PbFCl-type GdOCl / r²SCAN / density 6.62 g/cm³ / energy above competing phases -155 meV/atom / cohesive energy 6.10 eV/atom